According to RPBE on r2SCAN+rVV10 geometries, an orthorhombic (Pca2_1) Hf0.5Zr0.5O2(001) ferroelectric capacitor with Mo(110) electrodes at zero bias (film of 8 cation layers, cation-ordered alloy, lattice-matched bcc Mo, sharp interfaces and one domain, cubic fluorite as the P = 0 reference, first metal plane of the top electrode made of Ta, P up, toward the top interface) (remark: not checked against measurements) has a normal component of the electric field within the film (negative if directed against the polarisation) of -1.8 MV/cm.